formula  case  theory  remark  result
hydroxyl-covered monoclinic ZrO2(-111) with a bridging OH density of 4.5 × 10¹⁴ cm⁻²  surface Zr atom (bonded to 6 O, and to Cl of the adsorbate; 1.5 Å below the adsorbate-free surface's top heavy atom; one of 2 alike) beside intact adsorbed AlCl3, coverage 0.75 × 10¹⁴ cm⁻²  r²SCAN on r²SCAN+rVV10 geometries  a bond of the surface opens  Zr Bader charge (ground state) 2.64 e; q_Bader(Zr) with the core hole (hole charge included) 2.68 e; peak-to-peak variation of the initial-state zirconium 3d5/2 shift among like atoms 0.22 eV
amorphous HfO2 surface with OH at an areal density of 6.7 nm⁻²  Zr atom (in C9H17N2Zr; bonded to 2 N and 5 C, and to 2 O of the surface) of the adsorbed product of the step O-H* + ZrCp(NMe2)3 → O-Zr(C5H5)(NMe2)2* + HNMe2, coverage 0.84 × 10¹⁴ cm⁻²  r²SCAN on r²SCAN+rVV10 geometries  one small patch, and a learned potential made the glass; the product may have lower forms  Zr Bader charge (ground state) 2.40 e; q_Bader(Zr) with the core hole (hole charge included) 2.32 e; Bader electrons gained by the adsorbate upon core-hole creation (overestimates the charge transfer) 0.34